First-principles data

glassy Al₁₉.₇B₁₇.₁Si₇O₃₀.₄N₂₅.₉ by r²SCAN+rVV10 (remark: a learned potential made the glass) => isochoric specific heat capacity from harmonic phonons at 100 K 0.226 kJ/(kg K), isochoric specific heat capacity from harmonic phonons at 150 K 0.395 kJ/(kg K), isochoric specific heat capacity from harmonic phonons at 200 K 0.549 kJ/(kg K), isochoric specific heat capacity from harmonic phonons at 250 K 0.682 kJ/(kg K), isochoric specific heat capacity from harmonic phonons at room temperature 0.795 kJ/(kg K), isochoric specific heat capacity from harmonic phonons at 400 K 0.965 kJ/(kg K)
glassy La-Al-Hf-O (cation ratio La:Al:Hf = 35:33:32) by r²SCAN+rVV10 (remark: a learned potential made the glass) => average Born effective charge of Al 2.81 e, average Born effective charge of Hf 4.64 e, average Born effective charge of La 4.11 e, average Born effective charge of O -2.32 e
glassy Si₂₈.₅Ca₁₄.₇O₂₇.₃N₂₉.₆ by r²SCAN+rVV10 (remark: a learned potential made the glass) => density ρ 2.87 g/cm³
amorphous Hf46Al30Si24 oxide by r²SCAN+rVV10 (remark: a learned potential made the glass) => density ρ 6.105 g/cm³, Young's modulus 129.231 GPa, average cation CN 5.284, average bond length 1.946 Å, formation energy -3.369 eV atom⁻¹